- Ca3Pd2 (R-3): r2SCAN Drude plasma frequency in the a direction 2.5 eV, Drude plasma energy ħω_p in the c direction 3.1 eV
- kagome LuV6Sn6: PBEsol+SOC Drude plasma frequency in the a direction 1.9 eV, Drude plasma energy ħω_p in the c direction 1.4 eV
- Li2CdSn (Fm-3m): PBEsol+SOC unscreened plasma energy ħω_pl 6.5 eV, v_F,rms 1.01 ×10⁶ m/s, logarithmic moment ω_ln of the Eliashberg function 7.6 meV, α²F(ω)/ω-weighted RMS phonon energy 16 meV, EPC constant λ × second moment of the phonon energy ⟨ω²⟩ 170 meV², phonon energy at which the cumulative electron-phonon coupling λ(ω) reaches half its total 6.7 meV
- Sn4As3 (R-3m): PBEsol+SOC Drude plasma frequency in the a direction 6.0 eV, Drude plasma energy ħω_p in the c direction 4.0 eV
- beta-niobium monohydride: r2SCAN unscreened plasma energy ħω_pl 5.7 eV, v_F,rms 0.73 ×10⁶ m/s, N_↑(E_F) + N_↓(E_F) 0.25 per eV per atom, electron-phonon interaction constant λ_el-ph 0.30, transport electron-phonon coupling constant 0.29, phonon energy at 50% of the integrated transport EPC strength λ_tr 21 meV
- NiPtCuGa (Pmmm): r2SCAN unscreened plasma energy ħω_pl 4.1 eV, v_F,rms 0.55 ×10⁶ m/s, N_↑(E_F) + N_↓(E_F) 0.28 per eV per atom, electron-phonon interaction constant λ_el-ph 0.16, transport electron-phonon coupling constant 0.19, phonon energy at 50% of the integrated transport EPC strength λ_tr 13 meV
- LaPtAgAl2 (P4/nmm): r2SCAN unscreened plasma energy ħω_pl 4.5 eV, v_F,rms 0.52 ×10⁶ m/s, N_↑(E_F) + N_↓(E_F) 0.58 per eV per atom, electron-phonon interaction constant λ_el-ph 0.57, transport electron-phonon coupling constant 0.60, phonon energy at 50% of the integrated transport EPC strength λ_tr 10 meV
- Y3Mg3PdCuZn (P-6): r2SCAN Drude plasma frequency in the a direction 3.1 eV, Drude plasma energy ħω_p in the c direction 4.7 eV
- LaPdHg (P-62m): PBEsol+SOC Drude plasma frequency in the a direction 2.7 eV, Drude plasma energy ħω_p in the c direction 4.1 eV
- Fe8Ir (I4/mmm): PBEsol ħω_p (majority spin) 4.4 eV, N(E_F) for majority spin 0.63 per eV per atom, EPC constant λ (majority spin) 0.27, majority-spin transport electron-phonon coupling constant 0.30, ω_p for minority-spin electrons 3.2 eV, Fermi-level DOS of minority-spin electrons 0.29 per eV per atom
- tetragonal Nb3Si: PBEsol unscreened plasma energy ħω_pl 2.1 eV, v_F,rms 0.22 ×10⁶ m/s, N_↑(E_F) + N_↓(E_F) 0.56 per eV per atom, electron-phonon interaction constant λ_el-ph 0.40, transport electron-phonon coupling constant 0.40, phonon energy at 50% of the integrated transport EPC strength λ_tr 18 meV
- BaCuAl6 (P4/mmm): r2SCAN Drude plasma frequency in the a direction 5.1 eV, Drude plasma energy ħω_p in the c direction 3.1 eV